Within PBEsol, Ga incorporated on the Si sublattice (Ga(Si)) in ordered Sn0.25Si0.75C in P-43m, cubic (1 in 12) (remark: doubtful) is found to have a total spin magnetic moment of the cell of 0.361 μ_B and a largest local magnetic moment (spin contribution) of 0.025 μ_B. SnMg2SiN4 in I-4, tetragonal was studied in PBE+D3, where its m_e* equals 0.27 m0. Within rev-vdW-DF2, V substituting for Cr in InCrO2Cl2 in Pmm2 (1 in 4) is found to have a unit-cell parameter a of 3.395 angstrom, a unit cell dimension b of 3.936 angstrom, a c-axis length of 7.978 angstrom, a ⟨d⟩ from the doped site to its 4 NNs of 2.062 angstrom and a volume change per atom of 0.274 %. Within PBEsol, the (11-20) face of ordered AlP0.5As0.5 in R3m, rhombohedral (5.9 Å film) is found to have a mean nearest-neighbour (NN) spacing of 2.368 angstrom, a slab thickness between the outermost nuclei of 4.490 angstrom and a minimum distance between any two atoms of 2.323 angstrom.